DFT results

r²SCAN run on Ag2ZnSiO4 (P21/c) finished: bulk modulus B0 = 100 GPa
HSE06 run on MgZnS2 (P3m1) finished: calculated direct band gap = 3.67 eV